{"formula": "ScTiCu4ZnAl", "sg": "P4/mmm", "xc": "PET-OMAD-S (machine-learned potential)", "shear modulus (Hill average) [GPa]": 47.62, "Young's modulus (Hill average) [GPa]": 125.9, "elastic constant C11 [GPa]": 208.2, "elastic constant C12 [GPa]": 43.16, "elastic constant C13 [GPa]": 103.1, "elastic constant C33 [GPa]": 147.5}
{"formula": "CsLuO2", "sg": "P63/mmc", "xc": "PET-OMAD-S (machine-learned potential)", "shear modulus (Hill average) [GPa]": 59.79, "Young's modulus (Hill average) [GPa]": 151.7, "elastic constant C11 [GPa]": 169.9, "elastic constant C12 [GPa]": 84.05, "elastic constant C13 [GPa]": 53.53, "elastic constant C33 [GPa]": 271.6}
{"formula": "Ti2N2O", "sg": "Cmc21", "xc": "PBEsol", "shear modulus (Hill average) [GPa]": 28.02, "Young's modulus (Hill average) [GPa]": 77.10, "highest zone-centre vibration of the computed cell [cm⁻¹]": 869.7, "Poisson's ratio (Hill average)": 0.376, "longitudinal speed of sound in a polycrystal [km/s]": 7.015, "transverse speed of sound in a polycrystal [km/s]": 3.131}
{"formula": "RhAsTe", "sg": "P213", "xc": "PBEsol", "shear modulus (Hill average) [GPa]": 80.92, "Young's modulus (Hill average) [GPa]": 203.0, "elastic constant C11 [GPa]": 281.5, "elastic constant C12 [GPa]": 66.07, "elastic constant C44 [GPa]": 66.75}
{"formula": "Ba2HFCl2", "sg": "P-4m2", "xc": "PBEsol", "shear modulus (Hill average) [GPa]": 20.17, "Young's modulus (Hill average) [GPa]": 52.36, "elastic constant C11 [GPa]": 74.04, "elastic constant C12 [GPa]": 24.52, "elastic constant C13 [GPa]": 33.43}
{"formula": "YZr3N4", "sg": "Pm-3m", "xc": "PET-OMAD-S (machine-learned potential)", "shear modulus (Hill average) [GPa]": 147.0, "Young's modulus (Hill average) [GPa]": 362.7, "elastic constant C11 [GPa]": 495.7, "elastic constant C12 [GPa]": 92.34, "elastic constant C44 [GPa]": 118.8, "Poisson's ratio (Hill average)": 0.234}
{"formula": "Sr2IrGe", "sg": "R3m", "xc": "SevenNet-0 (machine-learned potential)", "shear modulus (Hill average) [GPa]": 4.14, "Young's modulus (Hill average) [GPa]": 11.41, "elastic constant C11 [GPa]": 57.71, "elastic constant C12 [GPa]": 43.13, "elastic constant C13 [GPa]": 1.93, "elastic constant C33 [GPa]": 7.60}
{"formula": "SrPt2GeAl", "sg": "I-4m2", "xc": "MACE-MPA-0 (machine-learned potential)", "shear modulus (Hill average) [GPa]": 27.81, "Young's modulus (Hill average) [GPa]": 75.30, "elastic constant C11 [GPa]": 121.4, "elastic constant C12 [GPa]": 54.69, "elastic constant C13 [GPa]": 74.68, "elastic constant C33 [GPa]": 127.8}